Simulation summary

[r2SCAN] YPd2Sn (space group P6_3/mmc): density of states within about 0.2 eV of the Fermi level = 0.453 states/eV per atom
[r2SCAN] Ta4Rh, (110)-oriented film, approximately 10 Å thick, {310} in cubic notation, with niobium replacing the outermost tantalum: density of states within about 0.2 eV of the Fermi level = 1.198 states/eV per atom
[HSE06] MgTi2Pt2 (space group P4/mbm), (101) surface, 9.6 Å film (remark: doubtful: the cells may differ in a second way, such as a distortion that only some of them made, so their differences needn't come from the stated change): density of states within about 0.2 eV of the Fermi level = 0.602 states/eV per atom
[PBEsol] LaBi3, (100)-oriented film, ~9 Å slab cut parallel to {110} of the tetragonal parent structure, with Mg occupying the outermost Bi sites: density of states within about 0.2 eV of the Fermi level = 0.604 states/eV per atom